amorphous Ta2O5 with 4.7 OH per nm², reaction O-H* + Ru(EtCp)2 → O-Ru(EtCp)* + EtCpH (Ru(EtCp)2 = bis(ethylcyclopentadienyl)ruthenium) at a full inhibitor layer of bis(dimethylamino)dimethylsilane (bound by SiMe2(NMe2)2 + H* → SiC4H12N* + C2H7N; 3.1 per nm²), less one molecule per cell,, 1.27 nm² cell, gas at 10 Pa by transition-state theory on optB88-vdW//r2SCAN+rVV10 (remark: not checked against measurements; one patch of a glass that a learned potential made; the slab has a lower form; with estimated vibrations) → activation energy from the local Arrhenius slope for gaseous product desorption at 250 °C 1.35 eV, decadic logarithm of the rate constant for release of the gaseous product from the surface in s⁻¹ at 250 °C 6.6
amorphous-phase InGaZnO4, Ga atom (neighbours O at 1.88, 1.92, 1.97 and 2.05 Å; H at 1.63 Å; nearest metal Zn at 2.97 Å; 1.63 Å from the defect) at an O vacancy holding one H (charge -1; as H on metal; the missing O was bonded to 2 Ga and 1 Zn; nearest metals In at 2.0 Å, In at 2.1 Å, In at 2.4 Å, Ga at 2.8 Å and Ga at 3.5 Å) by r²SCAN (remark: such values missed their lab check; a learned potential made the glass; it may ionize in a larger cell; metals trap two of the electrons, and in HSE06 such forms are almost never as stable as charge +1) → ⁷¹Ga quadrupolar coupling constant C_Q -25.5 MHz, asymmetry parameter of the nuclear quadrupole interaction 0.30
cubic molybdenum (Im-3m, cubic), under a constant hydrostatic pressure of 8 GPa, in tension along [100], other stresses relaxed, stress and strain counted from the hydrostatic state by r²SCAN → d(Mo–Mo) (most elongated Mo–Mo bond, tensile strain ε = 12.5%) 3.512 Å, d(Mo–Mo) (most elongated Mo–Mo bond, tensile strain ε = 15%) 3.590 Å
rutile TiO2 supercell (16 formula units) with 1 Y substituting for Ti and 1 F for O, lowest arrangement found, stress-free, space group Cm, the ideal rutile cell's axes a ≤ b by r2SCAN+rVV10 (remark: not checked against measurements; the rutile cell can't hold a distortion that may lower it) → lattice parameter a 4.616 Å, cell parameter along the b axis 4.616 Å, unit-cell dimension c 2.988 Å, unit-cell volume per formula unit (V/Z) 31.83 Å³, largest departure of a unit-cell angle from 90° 0.1 deg